Simulation summary

rhombohedral zinc zirconate (#167), free holes by HSE06 with spin–orbit coupling → thermopower S with 1e+18 carriers/cm³ at 600 K 792 μV K⁻¹, thermopower S with 1e+19 carriers/cm³ at 600 K 594 μV K⁻¹, thermopower S with 1e+20 carriers/cm³ at 600 K 397 μV K⁻¹, thermopower S with 1e+21 carriers/cm³ at 600 K 215 μV K⁻¹
hexagonal yttrium oxycyanamide (#194), free holes by HSE06 with spin–orbit coupling → thermopower S with 1e+18 carriers/cm³ at 600 K 792 μV K⁻¹, thermopower S with 1e+19 carriers/cm³ at 600 K 594 μV K⁻¹, thermopower S with 1e+20 carriers/cm³ at 600 K 395 μV K⁻¹, thermopower S with 1e+21 carriers/cm³ at 600 K 199 μV K⁻¹
monoclinic Ba$_3$Sr$_2$Si$_2$N$_6$ (#15), electron transport by HSE06 with spin–orbit coupling → thermopower S with 1e+21 carriers/cm³ at 600 K -40 μV K⁻¹
monoclinic La$_2$BiO$_5$ (#14), free holes by HSE06 with spin–orbit coupling → thermopower S with 1e+18 carriers/cm³ at 600 K -4 μV K⁻¹
monoclinic YAs$_3$O$_9$ (#9), electron transport by r2SCAN with spin–orbit coupling → thermopower S with 1e+21 carriers/cm³ at 600 K -34 μV K⁻¹
orthorhombic Y$_3$AlC$_3$ (#51), electron transport by r2SCAN with spin–orbit coupling (remark: The undoped crystal's own electrons and holes change the coefficient by 10 μV/K or more up to 10²¹ per cm³ at 300 K, up to 10²¹ at 600 K and up to 10²¹ at 900 K, and the second set's often at heavier doping and lower temperature too. Those values, of which some even have their sign reversed, hang on the overlap, and on giving electrons and holes the same relaxation time. r2SCAN can close a real gap. HSE06 gives these bands no gap) → thermopower S with 1e+18 carriers/cm³ at 600 K 0 μV K⁻¹
10H-silicon carbide (#156), electron transport by r2SCAN with spin–orbit coupling → thermopower S with 1e+18 carriers/cm³ at 600 K -595 μV K⁻¹, thermopower S with 1e+19 carriers/cm³ at 600 K -397 μV K⁻¹, thermopower S with 1e+20 carriers/cm³ at 600 K -206 μV K⁻¹, thermopower S with 1e+21 carriers/cm³ at 600 K -56 μV K⁻¹
tetragonal HfGeTe (#129), electron transport by HSE06 with spin–orbit coupling → thermopower S with 1e+18 carriers/cm³ at 600 K -4 μV K⁻¹, thermopower S with 1e+19 carriers/cm³ at 600 K -4 μV K⁻¹, thermopower S with 1e+20 carriers/cm³ at 600 K -3 μV K⁻¹